Calculated properties

Q: What does DFT (PBE) give for the neutral Cd vacancy in zinc-blende CdO (32-atom supercell)?
A: The mean radial shift ⟨Δr⟩ of the defect's first neighbours (negative if inward) is 0.266 Å and the largest displacement of a host atom is 0.266 Å.

Task: estimate the PBE+D3(BJ) result for a neutral Sb vacancy (next to 3 Se and 3 Te) in Sb4SeTe5 (C2/m) (30-atom cell).
Answer: mean radial shift ⟨Δr⟩ of the defect's first neighbours (negative if inward) -0.021 Å and largest displacement of a host atom 0.155 Å

Q: What does DFT (PBEsol) give for the neutral Si vacancy (next to 2 Ge, 3 Si and 5 W) in Ge2Si4W3 (No. 42) (27-atom supercell)?
A: The mean radial shift ⟨Δr⟩ of the defect's first neighbours (negative if inward) is -0.010 Å and the largest displacement of a host atom is 0.149 Å.

Q: What does r2SCAN meta-GGA give for a neutral Zn antisite on the Mg site in HgMg2O4Zn (No. 123) (32-atom supercell)?
A: The mean radial shift ⟨Δr⟩ of the defect's first neighbours (negative if inward) is 0.015 Å and the largest displacement of a host atom is 0.184 Å.

Q: What does r2SCAN meta-GGA give for a neutral Zn antisite on the Mg site (site 3 of 3) in Mg3S5SeZn3 (No. 156) (36-atom supercell)?
A: The mean radial shift ⟨Δr⟩ of the defect's first neighbours (negative if inward) is -0.076 Å and the largest displacement of a host atom is 0.082 Å.

Task: estimate the DFT (PBEsol) result for a neutral Y antisite on the Sc site in In2N4ScY (No. 123) (32-atom supercell).
Answer: mean radial shift ⟨Δr⟩ of the defect's first neighbours (negative if inward) 0.067 Å and largest displacement of a host atom 0.091 Å

Task: estimate the DFT (PBEsol) result for the neutral Al vacancy in Al2B2O7Sr (No. 155) (36-atom supercell).
Answer: mean radial shift ⟨Δr⟩ of the defect's first neighbours (negative if inward) 0.239 Å and largest displacement of a host atom 0.898 Å

Task: estimate the DFT (PBEsol) result for the neutral Zr vacancy (next to 2 C and 4 N) in CNZr2 (No. 47) (+3% biaxial strain in the (100) plane (cubic {110}), 32-atom supercell).
Answer: mean radial shift ⟨Δr⟩ of the defect's first neighbours (negative if inward) 0.132 Å and largest displacement of a host atom 0.147 Å

Task: estimate the r2SCAN meta-GGA result for the neutral Si vacancy (7-fold site) in FePdSi4 (No. 166) (24-atom supercell).
Answer: mean radial shift ⟨Δr⟩ of the defect's first neighbours (negative if inward) 0.005 Å and largest displacement of a host atom 0.143 Å

Q: What does DFT (PBEsol) give for the neutral Al vacancy in Al2CoO4 (No. 227) (28-atom supercell)?
A: The mean radial shift ⟨Δr⟩ of the defect's first neighbours (negative if inward) is 0.185 Å and the largest displacement of a host atom is 0.221 Å.

Q: What does DFT (PBE) give for the neutral Ti vacancy in O4Sr2Ti (No. 69) (biaxially strained by -2% in the (110) plane (ordered-cell indices), supercell of 35 atoms)?
A: The mean radial shift ⟨Δr⟩ of the defect's first neighbours (negative if inward) is 0.122 Å and the largest displacement of a host atom is 0.208 Å.

Task: estimate the r2SCAN meta-GGA result for a neutral Mn antisite on the Sb site in IMnSbSe2 (No. 12) (30-atom supercell).
Answer: mean radial shift ⟨Δr⟩ of the defect's first neighbours (negative if inward) -0.085 Å and largest displacement of a host atom 0.222 Å